HSE06 gives a nearest-neighbor O_As–Se_As pair in zincblende GaAs (F-43m, cubic) (charge +1, spin 1/2, about Cs symmetry, nucleus: Se with 4 Ga at 2.54 to 2.58 Å, part of the defect, 2.58 Å from the atom with the most spin) (remark: this charge is never the stable one; the isotropic part lacks core polarization; in a test radical the isotropic part was over 25% off the all-electron value) a principal value of A(⁷⁷Se) with the smallest absolute value of 84.3 MHz, a ⁷⁷Se A-tensor principal component (middle by magnitude) of 88.2 MHz and a principal ⁷⁷Se hyperfine coupling constant (largest in magnitude) of 152 MHz.

HSE06 gives a nearest-neighbor Au_Si–Se_Si pair in Si-I (charge +2, spin 1/2, about Cs symmetry, nucleus: Se with 3 Si at 2.43 Å and 1 Au at 2.71 Å, part of the defect, 4.18 Å from the atom with the most spin) (remark: the isotropic part lacks core polarization; in a test radical the isotropic part was over 25% off the all-electron value) a principal value of A(⁷⁷Se) with the smallest absolute value of -10.3 MHz, a ⁷⁷Se A-tensor principal component (middle by magnitude) of -17.8 MHz and a principal ⁷⁷Se hyperfine coupling constant (largest in magnitude) of -21.9 MHz.